We ran LAK on a bismuth substitutional on antimony in Ag1 I4 Sb1 (P3m1) (1 in 4) (remark: doubtful: the average over energy may be far from the value at the Fermi level itself, and can even change the other way) and found that its DOS within ~0.4 eV of E<sub>F</sub> is 0.382 states/eV per atom.